Crystal & Theory & Average formation energy E$_f$ for a vacancy set [eV] \\
\hline
B2 YCd & r2SCAN meta-GGA & 1.50 \\